DFT results

We ran r2SCAN on monoclinic Na$_{10}$LiAl$_{11}$O$_{22}$ (Cm, monoclinic) and found that its volume is 12.2 Å³ per atom.